DFT results

[HSE] hexagonal La2O3 in P-3m1, F on O's site next to Hf on La's site, in its lowest form at each charge (remark: not checked against measurements): min eig(P_ij), elastic dipole tensor, q = +2, E_F − E_VBM = 0 (positive for expansion) = -6.7 eV, middle eigenvalue of the elastic dipole tensor, charge state +2, E_F at the valence band maximum (positive for lattice expansion) = -5.0 eV, largest principal value of the elastic dipole tensor in charge state +2 with the Fermi level at the VBM (positive for lattice expansion) = -1.6 eV
[rev-vdW-DF2] the reaction Ni(tmeda)Cl2* → Ni(CH3N(CH3)CH2CHN(CH3)CH3)Cl2* + H* on Al/Ni-terminated NiAl(110) precovered with 21.9 Ni per nm², 1.64 nm² cell, tmeda: tetramethylethylenediamine (remark: the barrier may be too low, as DFT didn't follow the whole path): breaking C-H bond distance at the TS = 1.58 Å, abs(ν_imag) at the TS, rigid slab = 839 cm^-1, net Bader charge of the adsorbate at the transition state = -0.28 e, ΔE_ZPE‡ for the forward reaction = -0.21 eV
[HSE] As vacancy near the pseudomorphic In0.5Ga0.5As/InP(001) interface, 6.6 Å into the In0.5Ga0.5As from interface 1, at a site bonded to 2 Ga + 2 In (remark: one site in one model; a metastable level; this method missed its lab check): thermodynamic charge transition level ε(+3/+2) referenced to the In0.5Ga0.5As valence band maximum = 0.03 eV, trap depth below the In0.5Ga0.5As conduction band edge, +3/+2 transition = 0.48 eV, thermodynamic charge transition level ε(+3/+2) referenced to the InP valence band maximum = 0.50 eV, trap depth below the InP conduction band edge, +3/+2 transition = 0.82 eV
[B3LYP-D4/C-PCM] first intermediate in the aqueous cleavage of the Si-Si bond of SiHF2-SiH3 (a cluster model of silicon) by F⁻ with NH4⁺, 3 further explicit waters, etchant at 1 mol/L, its parts already together, associative path; at this point: adduct: silicon–silicon separation along the bond to the leaving group = 2.380 Å, new Si–O bond length = 2.113 Å, angle of the new bond relative to the bond to the leaving group = 88 °
[PBEsol ΔSCF on r2SCAN+rVV10 geometries] clean monoclinic HfO2(-111) slab, C atom (in C3H9Si; bonded to 3 H and Si; one of 3 alike) of the adsorbed product of the step SiMe3(NMe2) → SiMe3* + NMe2*, coverage 0.76 per nm² (remark: not checked against measurements; the product may have lower forms): C 1s BE shift referenced to C attached to 3 H and one Si in TMSDMA vapor = -0.24 eV
[GGA-PBEsol] Ge(100)-(2×1), with one SH and one H on each dimer, and every SH on the same side of the row, band of the bend of SH bonded to Ge (the higher in wavenumber of 2 such; one mode per cell) at the reacting site before the step S-H* + SiMe3(NMe2) → S-SiMe3* + HNMe2, 1.3 nm² cell (remark: not checked against measurements; rough, from few k-points): sum of the two in-plane components of the infrared intensity per cell = 140 km/mol
[r²SCAN] Pd substituting for Al at the (112)[1-10] symmetric tilt grain boundary in θ-CuAl2, substituting on the most open Al site, one solute atom per 0.83 nm² (remark: not checked against measurements): E_seg vs. substitutional solute in bulk CuAl2 (E_seg < 0: segregation favored) = -0.44 eV
[r²SCAN] gallium zinc oxide (amorphous, 1 Ga per 2 Zn), Zn atom (bonded to 4 O; 3.36 Å from the defect) at an O vacancy (charge +2; the missing O was bonded to 2 Ga and 1 Zn; nearest metals Zn at 2.8 Å, Ga at 2.9 Å, Ga at 3.0 Å, Zn at 3.0 Å and Ga at 3.3 Å) (remark: not checked against measurements; a learned potential made the glass; includes a lasting rearrangement of the glass; without the cell's charged background, about 0.2 eV higher per unit of positive charge; with the core hole its sign may differ): Zn 1s binding energy shift in the initial-state approximation, relative to the Zn mean in the pristine film = -0.48 eV, defect-induced initial-state shift in the Zn 1s binding energy of the same atom = 0.07 eV